Calculated properties

r²SCAN gives AuAlTe2 (space group Ibam) (temperature: 300, carriers: electrons, doping: 19) a high-frequency dielectric constant used as input to AMSET of 8.0. perturbation theory (r2SCAN) gives Li6BeO4 (space group P42/nmc) (temperature: 300, bands: hse06, carriers: holes, doping: 19) a high-frequency dielectric constant used as input to AMSET of 2.8.